r²SCAN gives a neutral missing fluorine atom in Zn3Sb4O6F6 in No. 217 (F-rich chemical potentials) an E_form of 5.35 eV.
r2SCAN+U predicts that a neutral B vacancy in Co3(BO3)2 in Pnnm (B-rich) has an E_form of 7.65 eV.
r²SCAN predicts that a neutral Ce vacancy in ceria (CeO2) in Fm-3m (Ce-rich) has an E_form of 15.60 eV.
r²SCAN gives a neutral missing aluminum atom in Ag3Ga2AlSe6 in No. 82 (Al-rich chemical potentials) an E_form of 4.71 eV.
r2SCAN+U predicts that a neutral Ti vacancy in CrVO4-type TiPO4 in Cmcm (Ti-rich) has an E_form of 6.73 eV.
r²SCAN gives a neutral Ba vacancy in BaNb8O14 in Pbam (Ba-rich) an E_form of 5.45 eV.
r²SCAN predicts that a neutral missing samarium atom in Sm3DyHo4 in No. 31 (2a site (0, 0.13, 0), Sm-rich conditions) has an E_form of 2.01 eV.
r²SCAN gives a neutral missing silver atom in triclinic Ag2Mo2O7 (2i site at (0.21, 0.21, 0.23), Ag-rich conditions) an E_form of 1.20 eV.